We ran LAK on r2SCAN geometries on cubic In2O3 (Ia-3) doped with 1.9×10²¹ cm⁻³ Ta (6.25% of the In sites) (ordered array of neutral impurities, 6 nearest-neighbor O, pure host's r2SCAN lattice, local symmetry 2, spin-orbit coupling neglected) (remark: not checked against measurements; another form is close in energy, and other methods may prefer it; its carriers just fill a band of the ordered array, and might be free in a random alloy) and found that its shift of the valence band maximum on doping, referenced to the host atomic cores is -0.182 eV, its Bloch character retained by the valence band edge is 83 %, its VBM weight on Ta is 0.2 %, its EC(doped) − EC(undoped) with the host cores aligned is 0.007 eV, its fraction of spectral weight preserved at the conduction band edge is 98 % and its Ta contribution to the conduction band minimum is 1.5 %. We ran HSE06 ΔSCF on r2SCAN geometries on amorphous InGaZnO_x (In/Ga/Zn molar ratio 3/1/1) (defect-free, melt-quenched sample 2) (remark: such values missed their lab check; a learned potential made the glass) and found that its avg. O 1s − In 3d BE separation shift (sample minus In2O3 crystal) is -0.11 eV, its Δ[EB(O 1s) − EB(Ga 2p)] (mean binding energies, relative to crystalline β-Ga2O3) is -0.40 eV and its avg. O 1s − Zn 2p BE separation shift (sample minus ZnO crystal) is -0.46 eV. We ran scalar-relativistic MP2 on the isolated neutral Li–Rh diatomic system (lowest-lying state found, measured from the free-atom dissociation limit) (remark: not checked against measurements) and found that its interaction energy ΔE_int at 0.1 Å is 9135.8 eV, its interaction energy ΔE_int at 0.125 Å is 6290.9 eV, its interaction energy ΔE_int at 0.15 Å is 4552.5 eV, its interaction energy ΔE_int at 0.2 Å is 2670.8 eV, its interaction energy ΔE_int at 0.25 Å is 1732.8 eV and its interaction energy ΔE_int at 0.3 Å is 1172.6 eV. When wurtzite GaN co-doped with Ca (16.7% of cation sites) and Hf (16.7% of cation sites) (fully relaxed, single Ga32Ca8Hf8N48 SQS, single domain) is calculated with GGA-PBEsol (remark: not checked against measurements), the e33 is 1.39 C m⁻², the e31 is -0.56 C m⁻², the e15 is -0.29 C m⁻² and the e31,f is -1.28 C m⁻². When Ge on Se's site in free-standing monolayer GeSe (puckered) is calculated with dielectric-dependent range-separated hybrid r2SCAN (remark: depends on the cell's size; an unsure charge correction; such values missed their lab check), the (2+/1+) thermodynamic transition level above the valence band edge is -0.31 eV, the (2+/1+) thermodynamic transition level below the conduction band edge is 2.96 eV and the (+2/+1) transition level referenced to vacuum is -5.82 eV. We ran transition-state theory on HSE06-D3(BJ)//r2SCAN+rVV10 on the reaction [C4H9S]* + MoCl5 → Cl* + [C4H9S]MoCl4 at a full inhibitor layer of butanethiol (bound by BuSH + OH* → C4H9S* + H2O; 5.7 per nm²), less one molecule per cell, on OH-terminated wz-CoO(0001), 5.7 bridge-bonded OH per nm², a model for cobalt's native oxide (1.40 nm² supercell, gas pressure 10 Pa) (remark: not checked against measurements; in the adsorbed product the ligand only bridges to the surface; other bonds change too; with estimated vibrations) and found that its EA (Arrhenius) for volatile product desorption at 400 °C is 0.88 eV and its log10 k in s⁻¹ for the product desorption step at 400 °C is 12.6. When gaseous Si(OH)(OSiH3)2(OSiCl2(CH2CH2CH3)) is calculated with ωB97X-D3(BJ), the μ is 1.75 D. When the reaction Si-O + NH3 → Si-NH2 + H-O of one molecule with one Si-O bond in carbon-doped oxide (SiCOH) with one CH3 for every three Si (amorphous Si30C10O55H30 model) (single 1.62 Å bond picked for low TS energy, attacked Si 4-fold coordinated by O, leaving O 2-fold coordinated by Si, bond angle at that O 122°) is calculated with r2SCAN+rVV10 (remark: the glass is a bond-switching model), the transition-state ΔZPE with respect to the free molecule and the bare glass is -0.03 eV and the zero-point contribution to the energy of reaction (referenced to the isolated molecule and pristine glass) is 0.09 eV.